* Ni₂CrOsO₆ in R3̄, transition: Curie: HSE06 fit to orders mean-field Curie temperature from HSE06 energy mapping 441 K, Weiss temperature θ from exchange constants fitted to HSE06 spin-configuration energies -448 K, magnon bandwidth from HSE06 energy mapping 126 meV, magnon stiffness by total-energy mapping with HSE06 336 meV Å²
* MgNiFeRuO₆ in R3, transition: Curie: HSE06 fit to orders mean-field Curie temperature from HSE06 energy mapping 487 K, Weiss temperature θ from exchange constants fitted to HSE06 spin-configuration energies -232 K, magnon bandwidth from HSE06 energy mapping 158 meV, magnon stiffness by total-energy mapping with HSE06 186 meV Å²
* CrSeI in Pmmn, transition: Curie: HSE06 fit to orders mean-field Curie temperature from HSE06 energy mapping 311 K, Weiss temperature θ from exchange constants fitted to HSE06 spin-configuration energies 311 K, magnon bandwidth from HSE06 energy mapping 75 meV, magnon stiffness by total-energy mapping with HSE06 62 meV Å²
* Fe11O16 in Pm, transition: Curie: HSE06 fit to orders mean-field Curie temperature from HSE06 energy mapping 759 K, Weiss temperature θ from exchange constants fitted to HSE06 spin-configuration energies -685 K, magnon bandwidth from HSE06 energy mapping 134 meV, magnon stiffness by total-energy mapping with HSE06 269 meV Å²
* PrCu3ScTc3O12 in R-3, transition: Curie: HSE06 fit to orders mean-field Curie temperature from HSE06 energy mapping 342 K, Weiss temperature θ from exchange constants fitted to HSE06 spin-configuration energies -557 K
* MnF3 in I41/a, transition: Curie: HSE06 fit to orders mean-field Curie temperature from HSE06 energy mapping 68 K, Weiss temperature θ from exchange constants fitted to HSE06 spin-configuration energies 68 K, magnon bandwidth from HSE06 energy mapping 18 meV, magnon stiffness by total-energy mapping with HSE06 17 meV Å² [measured: MnF3 (C2/c): Curie-Weiss temperature = 8 K]